Within r2SCAN+rVV10, Cl$_3$Gd$_2$ [C2/m] (at 600 kelvin) is found to have a frequency at 50% cumulative lattice thermal conductivity for 100 nm grains of 50 cm-1 and a frequency at 90% cumulative lattice thermal conductivity for 100 nm grains of 93 cm-1.
Mg2ZrO4 [C2/m] (at 300 K) was studied in DFT-r2SCAN, where its frequency at 50% cumulative lattice thermal conductivity for 100 nm grains equals 112 cm-1 and its frequency at 90% cumulative lattice thermal conductivity for 100 nm grains equals 357 cm-1.
Within r2SCAN+U, GeMnO$_6$Te [P312] (at 600 kelvin) is found to have a frequency at 50% cumulative lattice thermal conductivity for 100 nm grains of 96 cm-1 and a frequency at 90% cumulative lattice thermal conductivity for 100 nm grains of 328 cm-1.
Within DFT-r2SCAN, NASICON-type O$_{12}$P$_3$Ti$_2$Tl (at 300 kelvin) is found to have a frequency at 50% cumulative lattice thermal conductivity for 100 nm grains of 161 cm-1 and a frequency at 90% cumulative lattice thermal conductivity for 100 nm grains of 387 cm-1.